Simulation summary

[r2SCAN on HSE06 geometries] wurtzite AlN (P6₃mc, no. 186), Be_Al–Ca_Al complex, charge -1, spin 1/2, about C1 symmetry, nucleus: Al with 4 N at 1.88 to 1.90 Å, 4.35 Å from the atom with the most spin: ²⁷Al nuclear quadrupole coupling constant (NQCC) = 1.84 MHz, local spin population from Voronoi analysis = 0.011 electrons
[DD-PBE0 on HSE06 geometries] alpha-Al₂O₃, Mg_Al–Cuᵢ complex, charge +1, spin 1/2, about C1 symmetry, nucleus: Al with 6 O at 1.82 to 1.98 Å and 1 Cu at 2.26 Å, 2.26 Å from the atom with the most spin: ²⁷Al nuclear quadrupole coupling constant (NQCC) = -1.75 MHz, local spin population from Voronoi analysis = -0.003 electrons